## CH3CHOH adsorbed on Rh(111) already carrying 3.0 PF3 adsorbates per square nanometre, periodic surface cell of 1.01 square nanometres
rev-vdW-DF2 results
shortest C–Rh bond length between adsorbate and surface: 2.08 Å
shortest O–Rh bond length between adsorbate and surface: 2.25 Å
longest carbon-hydrogen bond length in the adsorbate: 1.11 Å
C-C bond length of the adsorbed species: 1.51 Å
r(C–O) within the adsorbate: 1.46 Å
r(O–H) within the adsorbate: 0.98 Å